Computed values

rMS-RPBEl gives In3N2As in Cm, monoclinic a DOS within ~0.4 eV of EF of 0.075 states/eV per atom.
r2SCAN+rVV10 gives a neutral Nb-on-Ti antisite in Ti2TaNbCo12 in P4/mmm (32-atom cell) a DOS within ~0.4 eV of EF of 0.911 states/eV per atom.
rev-vdW-DF2 predicts that a neutral Ir interstitial in Sn4IrRh3Ba2 in P-4m2, tetragonal (30 atoms/cell) has a DOS within ~0.4 eV of EF of 0.621 states/eV per atom.
HSE06 gives Nb6SnS8 in P-3 a DOS within ~0.4 eV of EF of 0.133 states/eV per atom.
r2SCAN+D3(BJ) predicts that a neutral Nb monovacancy (4-fold site) in W2Nb2S7Te in P1, triclinic (24 atoms/cell) has a DOS within ~0.4 eV of EF of 0.352 states/eV per atom.
r2SCAN predicts that a La-on-Sr substitution in Pd4Sr2GeAs3 in C222, orthorhombic (site fraction 1/6) has a DOS within ~0.4 eV of EF of 0.487 states/eV per atom.
r2SCAN+rVV10 gives a Si-on-O substitution (site 1 of 2) in Ni4BaO8 in R-3m, rhombohedral (site fraction 1/16) a DOS within ~0.4 eV of EF of 0.154 states/eV per atom, a spin polarization near the Fermi level of 48.24 %, a cell spin magnetic moment of 10 μB and a highest spin magnetic moment among all atomic sites of 1.596 μB.
r2SCAN predicts that Be7FeCu8 in I4/mmm (close pair) has a DOS within ~0.4 eV of EF of 0.299 states/eV per atom, a spin polarization near the Fermi level of -20.33 %, a cell spin magnetic moment of 5.466 μB and a highest spin magnetic moment among all atomic sites of 2.826 μB.
r2SCAN-L predicts that C15 Cr2Ta has a DOS within ~0.4 eV of EF of 1.037 states/eV per atom.
MS-PBEl gives a Zr-on-Y substitution (14-fold site) in In2PdY6 in P-62m, hexagonal (site fraction 1/18) a DOS within ~0.4 eV of EF of 1.327 states/eV per atom.
PBEsol gives Al3ZnNb2 in P6_3/mmc, hexagonal a DOS within ~0.4 eV of EF of 0.389 states/eV per atom.
optB88-vdW predicts that a neutral V vacancy in VW2CN2 in P-6m2 (24-atom cell) has a DOS within ~0.4 eV of EF of 0.341 states/eV per atom.
HSEsol gives a neutral Ir monovacancy (11-fold site) in Ir6HfSi4 in P-6m2, hexagonal (33 atoms/cell) a DOS within ~0.4 eV of EF of 0.228 states/eV per atom.
optB88-vdW predicts that ZnCoZrSc in F-43m, cubic has a DOS within ~0.4 eV of EF of 0.856 states/eV per atom.
PBEsol gives a K-on-Mo substitution (site 1 of 2) in MoN in P6_3/mmc, hexagonal (site fraction 1/16) a DOS within ~0.4 eV of EF of 0.381 states/eV per atom.
LDA predicts that In3GeO6 in Cmc2_1, orthorhombic has a DOS within ~0.4 eV of EF of 0.116 states/eV per atom.
r2SCAN predicts that a Ta-on-Zr substitution in CuPd2Zr in Pmmn, orthorhombic (site fraction 1/8) has a DOS within ~0.4 eV of EF of 0.406 states/eV per atom.
LDA predicts that Al5BN3As3 in P3m1, trigonal has a DOS within ~0.4 eV of EF of 0.110 states/eV per atom.
optB88-vdW predicts that a neutral Pb monovacancy in Pb3La5Se in P6_3/mcm, hexagonal (36 atoms/cell) has a DOS within ~0.4 eV of EF of 0.862 states/eV per atom.
MS0 predicts that a Si-on-Pt substitution in FeSi-type AlPt (3.12% Si doping) has a DOS within ~0.4 eV of EF of 0.159 states/eV per atom.
vdW-DF3-opt1 gives Mo4V2TiZrN8 in C2/m, monoclinic a DOS within ~0.4 eV of EF of 0.442 states/eV per atom.
vdW-DF3-opt1 predicts that In8AgCa2 in P4/mmm, tetragonal has a DOS within ~0.4 eV of EF of 0.451 states/eV per atom.
r2SCAN predicts that Sb substituting for As in Rh2Ni2AsP in P4mm (1 in 4) has a DOS within ~0.4 eV of EF of 0.217 states/eV per atom.
TM predicts that a Mn-on-Zr substitution (site 1 of 3) in Co3Zr2Hf in P-3m1, trigonal (site fraction 1/12) has a DOS within ~0.4 eV of EF of 0.618 states/eV per atom, a spin polarization near the Fermi level of 53.50 %, a cell spin magnetic moment of 20.79 μB and a highest spin magnetic moment among all atomic sites of 3.632 μB.